Computed values

YZr₃Rh₃PtSb₄ [No. 160] by r2SCAN with independent particles and HSE06's gap, where absorption reaches 1 per μm (remark: 0.52 eV above the gap) => photon energy at which absorption reaches 1 per μm 1.95 eV
KInBr₂ [No. 11], gap: HSE06, wavelength: 589, thickness: 500 by r2SCAN+rVV10 with independent particles and HSE06's gap, where absorption reaches 1 per μm => photon energy at which absorption reaches 1 per μm 1.53 eV
Li₂ZnAl₂(CN₂)₅ [No. 21], gap: own, wavelength: 266, thickness: 500 by r2SCAN with independent particles and B3LYP's gap, where absorption reaches 1 per μm (remark: 0.84 eV above the gap) => photon energy at which absorption reaches 1 per μm 6.23 eV
monoclinic ZrO2 [P21/c] by r2SCAN with independent particles and G0W0's gap, where absorption reaches 1 per μm (remark: by direct transitions alone, 0.06 eV above the indirect gap) => photon energy at which absorption reaches 1 per μm 5.63 eV
Cu₂NiTiO₄ [No. 10], gap: HSE06, wavelength: 589, thickness: 500 by r2SCAN+U with independent particles and HSE06's gap, where absorption reaches 1 per μm (remark: by direct transitions alone, 0.12 eV above the indirect gap) => photon energy at which absorption reaches 1 per μm 2.26 eV
HfMo6S8 [P1] by an independent-particle absorption spectrum (r2SCAN, shifted to HSE06's gap) (remark: by direct transitions alone, 0.18 eV above the indirect gap) => photon energy at which absorption reaches 1 per μm 1.40 eV
Ga₂Se₅ [No. 87] by r2SCAN with independent particles and HSE06's gap, where absorption reaches 1 per μm (remark: by direct transitions alone, 0.12 eV above the indirect gap) => photon energy at which absorption reaches 1 per μm 2.40 eV
LaBiTc₂O₁₀ [No. 1], gap: HSE06, wavelength: 589, thickness: 500 by r2SCAN with independent particles and HSE06's gap, where absorption reaches 1 per μm (remark: by direct transitions alone, 0.04 eV above the indirect gap) => photon energy at which absorption reaches 1 per μm 3.42 eV
CdSc₂O₄ [No. 62] by an independent-particle absorption spectrum (r2SCAN, shifted to HSE06's gap) => photon energy at which absorption reaches 1 per μm 4.48 eV, long-wave birefringence by independent particles 0.053, spread of the onset of absorption between polarisations 0.12 eV, long-wave refractive index by independent particles 2.09, electronic permittivity by independent particles 4.36, absorption coefficient at 589 nm 0.00 per μm
V₂WO₆ [No. 162] by r2SCAN+U with independent particles and r2SCAN+U's gap, where absorption reaches 1 per μm (remark: by direct transitions alone, 0.31 eV above the indirect gap) => photon energy at which absorption reaches 1 per μm 0.97 eV
Zr₄O₇(O₂) [No. 1] by r2SCAN with independent particles and G0W0's gap, where absorption reaches 1 per μm (remark: by direct transitions alone, 0.08 eV above the indirect gap) => photon energy at which absorption reaches 1 per μm 5.52 eV
Rh2O3(II)-type Fe₂O₃, gap: HSE06, wavelength: 193, thickness: 500 by r2SCAN+U with independent particles and HSE06's gap, where absorption reaches 1 per μm (remark: by direct transitions alone, 0.11 eV above the indirect gap) => photon energy at which absorption reaches 1 per μm 3.19 eV
rock salt TlBr by r2SCAN with independent particles and HSE06's gap, where absorption reaches 1 per μm => photon energy at which absorption reaches 1 per μm 2.90 eV
La₃IrO₇ [No. 63] by an independent-particle absorption spectrum (r2SCAN, shifted to HSE06's gap) => photon energy at which absorption reaches 1 per μm 1.40 eV, long-wave birefringence by independent particles 0.116, long-wave refractive index by independent particles 2.38, electronic permittivity by independent particles 5.67, limiting solar efficiency of a film 50 nm thick 10.2 %, calculated height of the onset of absorption above the band gap 0.02 eV
HfO₂ [No. 62], gap: HSE06, wavelength: 589, thickness: 500 by r2SCAN with independent particles and HSE06's gap, where absorption reaches 1 per μm => photon energy at which absorption reaches 1 per μm 6.54 eV
Na₂FeRhO₄ [No. 10], gap: HSE06, wavelength: 193, thickness: 500 by r2SCAN+U with independent particles and HSE06's gap, where absorption reaches 1 per μm => photon energy at which absorption reaches 1 per μm 2.34 eV
Li₈TaNb₇O₂₄ [No. 146] by r2SCAN with independent particles and HSE06's gap, where absorption reaches 1 per μm (remark: by direct transitions alone, 0.06 eV above the indirect gap) => photon energy at which absorption reaches 1 per μm 5.20 eV
HgZn₃Si₄As₈ [No. 81], gap: own, wavelength: 589, thickness: 500 by r2SCAN with independent particles and r2SCANh's gap, where absorption reaches 1 per μm => photon energy at which absorption reaches 1 per μm 1.95 eV
YZr₃Ni₅Sb₅ [No. 1] by r2SCAN with independent particles and HSE06's gap, where absorption reaches 1 per μm (remark: by direct transitions alone, 0.63 eV above the indirect gap) => photon energy at which absorption reaches 1 per μm 1.32 eV
AlSb [No. 216] by an independent-particle absorption spectrum (r2SCAN, shifted to G0W0's gap) (remark: by direct transitions alone, 0.50 eV above the indirect gap) => photon energy at which absorption reaches 1 per μm 2.50 eV
NaIn2GaSe3 [Pnnm] by r2SCAN with independent particles and HSE06's gap, where absorption reaches 1 per μm (remark: by direct transitions alone, 0.07 eV above the indirect gap) => photon energy at which absorption reaches 1 per μm 1.44 eV
FeO [Ama2], gap: HSE06, wavelength: 633, thickness: 200 by r2SCAN+U with independent particles and HSE06's gap, where absorption reaches 1 per μm (remark: 1.60 eV above the gap) => photon energy at which absorption reaches 1 per μm 2.94 eV
CaCuO₂ [No. 63] by r2SCAN+U+rVV10 with independent particles and r2SCAN+U+rVV10's gap, where absorption reaches 1 per μm (remark: by direct transitions alone, 0.10 eV above the indirect gap) => photon energy at which absorption reaches 1 per μm 2.04 eV
Ni₅Ti₃O₁₂ [No. 146], gap: HSE06, wavelength: 589, thickness: 200 by r2SCAN+U with independent particles and HSE06's gap, where absorption reaches 1 per μm (remark: by direct transitions alone, 0.03 eV above the indirect gap) => photon energy at which absorption reaches 1 per μm 2.01 eV
perovskite SrHfS3 [Pnma], gap: HSE06, wavelength: 248, thickness: 500 by r2SCAN+rVV10 with independent particles and HSE06's gap, where absorption reaches 1 per μm => photon energy at which absorption reaches 1 per μm 2.37 eV
Cr₃Rh₂O₁₂ [No. 60] by r2SCAN+U with independent particles and r2SCAN+U's gap, where absorption reaches 1 per μm (remark: 0.34 eV above the gap) => photon energy at which absorption reaches 1 per μm 1.08 eV
NbO₂Br [No. 62] by r2SCAN+rVV10 with independent particles and HSE06's gap, where absorption reaches 1 per μm (remark: by direct transitions alone, 0.26 eV above the indirect gap) => photon energy at which absorption reaches 1 per μm 2.98 eV
ZrTi₃O₈ [No. 13], gap: HSE06, wavelength: 589, thickness: 500 by r2SCAN with independent particles and HSE06's gap, where absorption reaches 1 per μm (remark: by direct transitions alone, 0.15 eV above the indirect gap) => photon energy at which absorption reaches 1 per μm 4.79 eV
BeSi₃H₆ [No. 2] by r2SCAN with independent particles and HSE06's gap, where absorption reaches 1 per μm (remark: 0.48 eV above the gap) => photon energy at which absorption reaches 1 per μm 3.65 eV
GaO [No. 61], gap: G0W0, wavelength: 589, thickness: 500 by r2SCAN with independent particles and G0W0's gap, where absorption reaches 1 per μm => photon energy at which absorption reaches 1 per μm 3.82 eV
ScNb3O6 [P6322], gap: HSE06, wavelength: 1550, thickness: 500 by r2SCAN with independent particles and HSE06's gap, where absorption reaches 1 per μm => photon energy at which absorption reaches 1 per μm 1.94 eV
Ba₁₆GeO₁₇ [No. 11] by r2SCAN+rVV10 with independent particles and HSE06's gap, where absorption reaches 1 per μm (remark: 0.43 eV above the gap) => photon energy at which absorption reaches 1 per μm 1.87 eV